- c-indium oxide, Zr–O defect pair (Zr$_{\mathrm{In}}$–O$_{\mathrm{i}}$), charge 0, spin 1/2, on the In site with 6 O at a mean 2.19 Å, about C1 symmetry, nucleus: In with 6 O at 2.10 to 2.23 Å, 2.1 Å from the atom with the most spin: DD-PBE0 on HSE06 geometries (remark: this charge is never the stable one; the isotropic part lacks core polarization) isotropic ¹¹⁵In hyperfine coupling a -64.9 MHz, axial ¹¹⁵In hyperfine coupling b (A∥ = a + 2b) -1.72 MHz
- indium phosphide, Ga on the P site (Ga$_{\mathrm{P}}$), charge 0, spin 1, about C3v symmetry, nucleus: In with 4 P at 2.56 Å, 6.46 Å from the atom with the most spin, mean of 6 alike: hybrid DFT (HSE06) (remark: the ground state is unsure; the isotropic part lacks core polarization) isotropic ¹¹⁵In hyperfine coupling a 19.4 MHz, axial ¹¹⁵In hyperfine coupling b (A∥ = a + 2b) 3.75 MHz